Simulation summary

The point defect Ag_Ga in CuAu-I ordered InGaAs2 (ordered alloy, ground-state structure in each charge state) was studied in HSE06 (remark: a charge isn't stable at this strain; not checked against measurements), where its strain-induced shift in formation energy under +2% in-plane biaxial strain on (001), q = -2, EF = E_VBM equals -58 meV.
V_O–Hf_La in A-La2O3 (most favourable atomic arrangement for each defect charge) was studied in HSE06 (remark: the supercell may bias an open shell's anisotropy; a charge isn't stable at this strain; not checked against measurements), where its strain-induced shift in formation energy under +2% in-plane biaxial strain on (001), q = +2, EF = E_VBM equals 438 meV.